Simulation summary

r2SCAN gives ε-In2S3 a lattice thermal conductivity along a at 300 K by the Boltzmann equation in r2SCAN of 3.50 W/(m K), a lattice thermal conductivity along b at 300 K by the Boltzmann equation in r2SCAN of 3.50 W/(m K), a lattice thermal conductivity along c at 300 K by the Boltzmann equation in r2SCAN of 4.45 W/(m K), a free path beyond which half of the heat is carried at 300 K by the Boltzmann equation in r2SCAN of 62.8 nm, a mean lattice thermal conductivity with one isotope of each element at 300 K by the Boltzmann equation in r2SCAN of 3.82 W/(m K) and a share of the heat-carrying phonons' scattering that is by four-phonon collisions at 300 K by the Boltzmann equation in r2SCAN of 7.4 %.
rev-vdW-DF2 gives Bi2OSe2 (P4/nmm) a volume of 24.3 Å³ per atom.
an independent-particle absorption spectrum (r²SCAN, shifted to HSE06's gap) predicts that TaO(PO4) (Pnma) has a calculated height of the onset of absorption above the band gap of 0.04 eV, a birefringence at 589 nm of 0.059 and a refractive index at 589 nm of 1.83.
strained cells' stresses (r²SCAN) gives Ga2SiS (I-42d) a longitudinal modulus, as AMSET was given it of 123 GPa.
the bands' velocities (r²SCAN, with PBEsol's spin-orbit correction) predicts that TaW7 (Im-3m) (spin-orbit: if heavy) has a plasma energy in r2SCAN, with any correction for spin-orbit coupling of 6.41 eV.
r2SCAN gives CaLaMgTaO6 (P2_1) a formation energy of -3.41 eV per atom.
r²SCAN, from the Fermi surface predicts that Ti2ZnN (P63/mmc) has a mean plasma frequency of 3.61 eV.
r²SCAN+rVV10 gives Bi2Sn2Te5 (P-3m1) a density-of-states mass of the electrons of 0.49 mₑ, a density-of-states mass of the holes of 0.35 mₑ, an electrons' least distance to the next band, among the states near their edge of 0.12 eV, an electron mass in the lightest direction of 0.16 mₑ, an electron mass in the heaviest direction of 0.65 mₑ and a distance from the electrons' edge to the other spin's of 0.00 eV.